{"compound": "MoNb4Ti2Hf(11-20) surface", "space_group": "R-3m", "method": "PBEsol", "E_vac − E_F [eV]": 4.53}
{"compound": "Bi2O3", "space_group": "P-421c", "method": "r2SCAN with the gap of HSE06, with independent particles", "k_film(248 nm)": 1.16, "film RI at 248 nm": 3.05}
{"compound": "Zr2CO", "space_group": "C2/c", "method": "r2SCAN with the coupling to phonons", "Sommerfeld constant γ from r2SCAN [mJ/(mol K²)]": 4.12}
{"compound": "IrErH6", "space_group": "R-3m", "method": "r²SCAN", "formation energy per atom [eV/atom]": -0.51}
{"compound": "IrCaSi2P", "space_group": "I4mm", "method": "PBEsol", "V/N [Å3/atom]": 16.8}
{"compound": "AlCa2NaSe4", "space_group": "Pmn21", "method": "r²SCAN", "high-frequency dielectric constant": 4.91, "frequency of the lowest-lying optic mode at the zone centre [cm^-1]": 57, "maximum zone-center phonon frequency with LO-TO splitting [cm^-1]": 375, "mean infrared-active phonon frequency [cm^-1]": 126}
{"compound": "NiCo2As2O8", "space_group": "P21/c", "method": "r2SCAN+U", "remark": "the magnetic order is undecided", "maximum atomic magnetic moment μ_max [μ_B]": 2.61, "magnetization [T]": 0.15, "energy of the lowest non-ferromagnetic order relative to the ferromagnetic state [meV per magnetic atom]": -10}
{"compound": "Sn4MgLi7Na4", "space_group": "P-43m", "method": "r²SCAN", "energy width ΔE of the transparent range above the lowest plasmon resonance [eV]": 0.00, "photon-energy span of the hyperbolic band [eV]": 0.00, "C*_ab": 28, "L*": 57, "a* (CIE 1976 L*a*b*)": -3, "b*": -27}
{"compound": "HgBaGeSe4(1 1 0) surface", "space_group": "Ama2", "method": "r2SCAN+rVV10", "valence band maximum below the vacuum level [eV]": 5.80}
{"compound": "Ca2Re8BeB7", "space_group": "P1", "method": "PBEsol", "mass density [g/cm3]": 11.96, "formation energy with respect to competing phases [meV per atom]": 75, "DOS at the Fermi level [per eV per atom]": 0.42}
{"compound": "Sc3Ru3RhSn", "space_group": "R-3m", "system": "(10-10) surface", "method": "r²SCAN", "E_vac − E_F [eV]": 3.98}
{"compound": "Au6Pt2Pd19O30(1 0 0) surface", "space_group": "C2/m", "method": "r²SCAN", "E_vac − E_F [eV]": 5.88}
{"compound": "Ti3O4", "space_group": "I41md", "method": "r2SCAN+U", "elastic shear modulus [GPa]": 33, "Young's modulus E [GPa]": 94}
{"compound": "Pd3As2Se4", "space_group": "C2/c", "system": "temperature: 600, bands: hse06, carriers: electrons, doping: 19", "method": "perturbation theory (r2SCAN)", "ion-clamped dielectric constant passed to AMSET": 16.3}
{"compound": "Zr2ScB2N2", "space_group": "R-3m", "method": "optB86b-vdW", "mass density [g/cm3]": 5.95, "formation energy with respect to competing phases [meV per atom]": 29, "DOS at the Fermi level [per eV per atom]": 0.16}
{"compound": "RaLuAcTiO6", "space_group": "F-43m", "method": "PBE0", "net magnetic moment μ [μB/atom]": 0.00}